| compound | space group | functional | result |
|---|---|---|---|
| hexagonal CaO6SiTe | P6322 | r²SCAN | mass density 4.52 g/cc; E_hull (compound itself excluded from the hull) 16 meV atom⁻¹; E_coh 5.20 eV/atom |
| orthorhombic Hf2N4Zr | Cmcm | r²SCAN | mass density 9.99 g/cc; E_hull (compound itself excluded from the hull) -5 meV atom⁻¹; E_coh 7.22 eV/atom |
| rhombohedral CaCl6K3Li | R-3c | r2SCAN+rVV10 | mass density 2.16 g/cc; E_hull (compound itself excluded from the hull) 34 meV atom⁻¹; E_coh 3.70 eV/atom |
| monoclinic Pt3W | C2/m | r²SCAN | mass density 20.96 g/cc; E_hull (compound itself excluded from the hull) -5 meV atom⁻¹; E_coh 6.56 eV/atom; DOS at E_F 0.45 per eV per atom |
| monoclinic BeO6V2 | C2 | r2SCAN+U | mass density 2.74 g/cc; E_hull (compound itself excluded from the hull) 0 meV atom⁻¹ |
| monoclinic AlGeY2 | P21/m | r²SCAN | mass density 4.82 g/cc; E_hull (compound itself excluded from the hull) 32 meV atom⁻¹; E_coh 4.72 eV/atom; DOS at E_F 0.53 per eV per atom |
| LiInHfZrS6 | C2/c | r2SCAN+rVV10 | mass density 4.52 g/cc; E_coh 5.03 eV/atom |
| monoclinic C3N3Ta5 | C2/m | r²SCAN | mass density 12.93 g/cc; E_hull (compound itself excluded from the hull) 172 meV atom⁻¹; E_coh 7.78 eV/atom; DOS at E_F 0.27 per eV per atom |